First-principles data

1. gas-phase dissociative ionization e⁻ + SiMe3(O2CH) → SiMe2(O2CH)⁺ + CH3 + 2 e⁻: B2GP-PLYP-D3(BJ)//ωB97X-D3(BJ) (remark: not checked against measurements) thermochemical threshold energy at 0 K 9.61 eV
2. P42/nmc tetragonal Hf0.5Zr0.5O2 containing 6.25% germanium on the metal sites, epitaxial constraint: polar phase (111), biaxial strain 0%, orientation of lowest energy for this phase, 1 SQS, Hf15Zr15Ge2O64: r²SCAN+rVV10 mean Bader charge of Ge 2.49 e, mean Bader charge of Hf 2.74 e, mean Bader charge of Zr 2.70 e, mean Bader charge of O -1.35 e
3. amorphous In-Ga-Zn oxide (In:Ga:Zn = 1:3:6), O atom (neighbours Ga at 1.86 Å (which has 3 O), Zn at 2.01 Å (5 O), Zn at 2.05 Å (4 O), Zn at 2.20 Å (4 O); 1.71 Å from the defect) at an O vacancy holding one H (charge 0; as H on metal; the missing O was bonded to 1 Ga and 3 Zn; nearest metals Zn at 1.5 Å, Ga at 2.1 Å, Zn at 2.6 Å, Zn at 3.1 Å and Ga at 3.2 Å): LAK on r²SCAN geometries (remark: not checked against measurements; a learned potential made the glass; this form is never the stable one in HSE06) isotropic ¹⁷O hyperfine coupling -37.0 MHz, principal ¹⁷O hyperfine value (smallest in size) -21.2 MHz, principal ¹⁷O hyperfine value (middle in size) -21.6 MHz, principal ¹⁷O hyperfine value (largest in size) -68.2 MHz
4. the gas-phase reaction CH2F2 → CHF + HF: rev-vdW-DF2//PBE0-D3(BJ) (remark: the same calculation in ωB97M-V missed its lab check on main-group barriers; the saddle lies below the separated products) activation enthalpy at 298 K (one step) 294.3 kJ/mol
5. sulfur at the coincidence-lattice interface of copper (111) with the nitrogen-terminated (0001) face of WC-type TaN, Γ = 1/0.66 atoms/nm², 4:3 interface supercell, twisted by 30°, TaN lattice strained -0.6% and -0.6%: DFT (r2SCAN) (remark: not checked against measurements; an idealized interface, with no sites tried inside the TaN; the fracture surfaces are metastable; the host has moments that may be an artifact) free-surface segregation energy from a substitutional site in bulk Cu (negative if bound) (solute on the Cu fracture surface) -2.22 eV
6. [Ga(H2O)6]³⁺(aq) + C3H3N2⁻(aq) ⇌ [Ga(C3H4N2)(OH)(H2O)4]²⁺(aq) + H2O, ligand, in any protonation state: imidazole: PBE0-D3(BJ)/SMD//B3LYP-D4 with 12 explicit outer waters (remark: the same calculation in ωB97M-V/SMD missed its lab check; the method's mean absolute error on like measurements is 2.2 log units) log10 of the binding constant at 25 °C 17.4
7. gaseous AlH3(OH2), name: aquatrihydridoaluminium: B2GP-PLYP-D3(BJ)//ωB97X-D3(BJ) (remark: not checked against measurements; the ion is at best metastable; a dipole-bound anion wouldn't show in this basis) adiabatic electron affinity (the anion is in loosely held pieces) -0.08 eV
8. gaseous phosphorus pentafluoride (PF5), F atom (bonded to P; F-P 1.58 Å; one of 2 alike), molecule in vacuo: PBEsol ΔSCF on r²SCAN+rVV10 geometries core-level F 1s binding energy (from the vacuum level, calibrated to one measured line) 694.11 eV, core-level F 1s binding-energy shift (relative to F bonded to H in gaseous HF) -0.20 eV
9. rutile TiO2 with 1 Al for Ti and 1 Ta for Ti in 8 formula units, lowest arrangement found, (110) film clamped to the lattice of MoO2, space group Cm, the ideal rutile cell's axes a ≤ b: r²SCAN+rVV10 (remark: this method missed its lab check; for one orientation of the dopants; the cell is polar, so this may be a frozen ferroelectric's response; r2SCAN+rVV10 missed a lab check of how strain shifts anatase's soft mode; undoped rutile TiO2 comes out much too soft) soft-mode frequency along a 165 cm-1, soft-mode frequency along b 165 cm-1, soft-mode frequency along c 124 cm-1, soft-mode share of the ionic permittivity along a 0.35, soft-mode share of the ionic permittivity along b 0.35, soft-mode share of the ionic permittivity along c 0.23
10. orthorhombic Si2N2O (#36), interstitial H atom paired with a Si vacancy, charge -2, spin 1/2, about C1 symmetry, nucleus: H with 1 O at 1.01 Å, part of the defect, 2.55 Å from the atom with the most spin: hybrid DFT (HSE06) isotropic ¹H hyperfine coupling a 0.08 MHz, axial ¹H hyperfine coupling b (A∥ = a + 2b) 3.76 MHz, net spin on the atom (in its Voronoi cell) 0.001 electrons
11. β-Si3N4 (P63/m), interstitial Si, charge -3, spin 1/2, about C3h symmetry, nucleus: Si with 3 Si at 2.34 Å, part of the defect and with the most spin: DD-PBE0 on HSE06 geometries (remark: the isotropic part lacks core polarization) isotropic ²⁹Si hyperfine coupling a -41.8 MHz, axial ²⁹Si hyperfine coupling b (A∥ = a + 2b) -71.1 MHz
12. elementary step AlCl₄* + * → AlCl₃* + Cl* on θ-CuAl₂(001) with Al termination: RPBE//rev-vdW-DF2 activation barrier from the adsorbed reactant 0.18 eV